| Compound | System | Method | Cl-Ge-H angle [degrees] | F-Ge-F angle [degrees] | Smallest F-Ge-H angle [degrees] | Largest F-Ge-H angle [degrees] |
|---|---|---|---|---|---|---|
| gaseous GeHF2Cl⁻ | doublet, anion of: chlorodifluorogermane | ωB97X-D3(BJ) | 95 | 95 | 97 | 103 |